Calculated properties

With r2SCAN+rVV10, we obtain for a C atom (bonded to H and 2 C, and to Si of the surface; one of 2 alike) of intact adsorbed aniline on bare Si(111), with adatoms and rest atoms (2×2) (coverage 0.65 per nm²) (remark: the real surface's full reconstruction is left out) a C–H bond length of 1.09 Å, a C-C bond length (min) of 1.48 Å, a d_max(C–C) of 1.49 Å, a r(C_ads–Si_surf) of 2.01 Å and a z coordinate relative to the highest non-hydrogen atom of the slab without adsorbate of 1.9 Å.
With r2SCAN+rVV10, we obtain for a C atom (bonded to H and 2 C, and to 3 Mo of the surface; one of 2 alike) of intact adsorbed NiCp2 on bare Mo(110) (coverage 0.89 per nm²) (remark: partly dissociated, with a bond stretched by over 18%; at best metastable, as a reacted form is lower) a C–H bond length of 1.10 Å, a C-C bond length (min) of 1.47 Å, a d_max(C–C) of 1.51 Å, a shortest adsorbate–surface C–Mo distance of 2.49 Å, a max. C-Mo bond length (adsorbate-substrate) of 2.56 Å and a z coordinate relative to the highest non-hydrogen atom of the slab without adsorbate of 1.9 Å.